Calculated properties

With DFT (PBEsol), we obtain for GeO2 in I41/amd a relative energy E_rel (reference: P21/c structure) of -22.72 meV atom⁻¹.